[DD-RSH-CAM] ordered GeSe0.75S0.25 in P-1, interstitial Si atom, ordered alloy (remark: a charge may not be stable; a lower state may be missing; this method missed its lab check): (4+/2+) defect level above the top of the valence band = 0.13 eV, (4+/2+) defect level below the bottom of the conduction band = 1.28 eV